First-principles data

bare (10-10)-oriented GaN surface, ordered monolayer of the phosphonic acid C6H7O3P (R-PO(OH)2 → RPO3H* + H*, R = phenyl, H* on a surface anion), coverage 4.06 molecules nm⁻², 2 per surface cell | rev-vdW-DF2 (remark: not checked against measurements; protons moved, so the layer isn't quite the equation's product) | energy change per molecule on reaction of the gas with the uncoated surface (negative if energy is released): -4.54 eV | grafting energy per unit area from the vapour onto the ungrafted surface (negative = favourable): -18.4 eV/nm²